DFT results

## monoclinic BCdH5 in C2/c, #15
DFT-r2SCAN results
conduction-band effective mass: 0.59 m0

## triclinic Al5Ni4 in P-1, #2
DFT-HSE06 results
mean atomic volume: 12.4 Å^3/atom